We ran RPBE//rev-vdW-DF2 on MoO2I2(a) + AlH2(a) → AlH2I(a) + MoO2I(a) on a Mo(110) surface (remark: no saddle, and the path may rise further) and found that its maximum energy along the proposed reaction path, relative to the separately adsorbed reactants is 1.17 eV.